{"formula": "Bi2MgHfO6", "sg": "R3, rhombohedral", "xc": "r2SCAN", "rms atomic displacement of bismuth per Cartesian direction at 0 K [angstrom]": 0.033, "rms atomic displacement of magnesium per Cartesian direction at 0 K [angstrom]": 0.050, "rms atomic displacement of hafnium per Cartesian direction at 0 K [angstrom]": 0.029, "rms atomic displacement of oxygen per Cartesian direction at 0 K [angstrom]": 0.058}
{"formula": "Bi2NiO6", "sg": "P4_2/mnm, tetragonal", "xc": "r²SCAN+U", "rms atomic displacement of bismuth per Cartesian direction at 0 K [angstrom]": 0.027, "rms atomic displacement of nickel per Cartesian direction at 0 K [angstrom]": 0.039, "rms atomic displacement of oxygen per Cartesian direction at 0 K [angstrom]": 0.059}